Calculated properties

Q: What does HISS give for Al3Au4 (space group I4/mmm) (under +3.6% shear between [110] and [001])?
A: The density of states within about 0.2 eV of the Fermi level is 0.093 states/eV per atom, the energy relative to the unstrained cell is 4.007 meV/atom and the shear stress is 2.240 GPa.